Calculated properties

crystal	system	functional	remark	initial-state Zn 1s binding-energy shift (relative to its element's mean in the defect-free film) [eV]	initial-state Zn 1s binding-energy shift (relative to the same atom without the defect) [eV]
amorphous InGaZnO4	Zn atom (bonded to 4 O; 3.99 Å from the defect) at interstitial H (charge -1; as a hydroxyl; nearest metals Zn at 2.4 Å, Ga at 2.4 Å, Zn at 2.5 Å, In at 2.7 Å and In at 2.8 Å)	r2SCAN	not checked against measurements; a learned potential made the glass; metals trap two of the electrons, and in HSE06 such forms are almost never as stable as charge +1; without the cell's charged background, about 0.2 eV higher per unit of positive charge; with the core hole its sign may differ	-0.22	-0.12